At the r²SCAN+rVV10 level, a short-circuited metal-ferroelectric-metal capacitor with (001)-oriented Pca21 Hf0.5Zr0.5O2 and VN(110) electrodes (8 cation planes thick, ordered alloy, rock-salt VN strained to fit the film, single domain, polarization counted from cubic fluorite, at the interface that the polarization points toward) (remark: not checked against measurements; the electrode is strained by up to 6.4%; an electrode reconstructed; an interface reacted; the film reconstructed here) shows a density of atomic contacts across the interface between film-side Hf and electrode-side V of 16.4 per nm², a minimum Hf(film)–V(electrode) interatomic distance d_min of 2.86 Å and a mean contact distance between the film's hafnium and the electrode's vanadium atoms of 3.38 Å. According to r²SCAN+rVV10, an MFM capacitor at V = 0 (film: Pca21 Hf0.5Zr0.5O2 (001), both electrodes: V (110)) (8 cation planes thick, ordered alloy, bcc V strained to fit the film, abrupt single-domain model, polarization counted from cubic fluorite, at the interface that the polarization points away from) (remark: not checked against measurements) has a density of atomic contacts across the interface between film-side Hf and electrode-side V of 15.1 per nm², a minimum Hf(film)–V(electrode) interatomic distance d_min of 2.77 Å and a mean contact distance between the film's hafnium and the electrode's vanadium atoms of 3.41 Å.